Calculated properties

Crystal  Symmetry  System  Functional  Remark  Result
alpha-Al2O3  R-3c  Mo on Al's site, net spin 2 μB at charge -1 and 1 μB at charge -2  DD-r2SCAN  such values missed their lab check  FWHM at 0 K of the luminescence from hole capture by a centre of charge -2 0.72 eV
alpha-quartz germanium dioxide  -  defect pair of F incorporated on the O sublattice and an O vacancy (F_O–V_O), charge +1, atom: O with 3 Ge at 1.85 to 2.04 Å, 2.0 Å from the defect  r²SCAN  -  ground-state partial charge on oxygen from Bader analysis -1.28 e; change in O Bader charge relative to the perfect crystal -0.02 e
hafnium disilicide (HfSi2)  Cmcm, no. 63  C49 structure, axes c < a < b, in tension along [001], other stresses relaxed  r²SCAN  past the first instability in r2SCAN  minimum acoustic wave modulus ρv_min² (12.5% strain in tension) 33.4 GPa; minimum acoustic wave modulus ρv_min² (15% strain in tension) 19.8 GPa; minimum acoustic wave modulus ρv_min² (22.5% strain in tension) -77.8 GPa
F_O in amorphous In-Zn oxide (In:Zn = 2:1)  -  charge +1, as a fluoride ion, with F bonded to In at 2.14 Å, In at 2.31 Å, In at 2.46 Å  r²SCAN  a learned potential made the glass  harmonic wavenumber of the highest localised defect vibration (host immobilised) 378 cm⁻¹; Bader charge of that F -0.81 e
free-standing Hf0.5Zr0.5O2 slab (parent phase: tetragonal P42/nmc, orientation: (112), cation layers: 8)  -  indexed on a 3.6 × 3.6 × 5.2 Å cell, Hf and Zr in alternate planes, with 1 NH3 taken up on each face per 37 Å² cell  one-shot HSE06 on r2SCAN+rVV10 orbitals and geometries  not checked against measurements  ΔE_bulk of the parent phase relative to the m-phase (P21/c) 125.9 meV per cation
gaseous InH3(OMe2)  -  name: (dimethyl ether)trihydridoindium  binary-encounter-Bethe (BEB) theory on G0W0 levels//ωB97X-D3(BJ)  not checked against measurements  ⟨σ_ion v⟩ for Maxwellian electrons at kT_e = 2 eV 3.8e-16 m³/s; ⟨σ_ion v⟩ for Maxwellian electrons at kT_e = 3 eV 2.9e-15 m³/s; ⟨σ_ion v⟩ for Maxwellian electrons at kT_e = 5 eV 1.8e-14 m³/s; ⟨σ_ion v⟩ for Maxwellian electrons at kT_e = 10 eV 9.3e-14 m³/s
the aqueous cleavage of the Si-C bond of SiF3-CH2Si(OH)3 (a cluster model of SiC or SiCO) by F⁻  -  3 further explicit waters, etchant at 1 mol/L, associative path  ωB97M-V/SMD//B3LYP-D4  this method missed its lab check  ΔE_elec of the product complex vs. separated reactants -197.9 kJ mol⁻¹
non-crystalline Ga-Zn oxide of metal composition Ga:Zn = 1:2  -  O atom (bonded to 4 Zn; 3.53 Å from the defect) at an O vacancy (charge +2; the missing O was bonded to 2 Ga and 2 Zn; nearest metals Zn at 2.1 Å, Ga at 2.5 Å, Ga at 2.6 Å, Ga at 2.6 Å and Zn at 2.7 Å)  r²SCAN  such values missed their lab check; a learned potential made the glass  electric quadrupole coupling constant C_Q of the O-17 nucleus 2.15 MHz; asymmetry η_Q of the quadrupole coupling tensor 0.64